Computed values

1. HfRuGe (Pnma): r2SCAN+SOC density of states within about 0.4 eV of the Fermi energy 0.345 states/eV per atom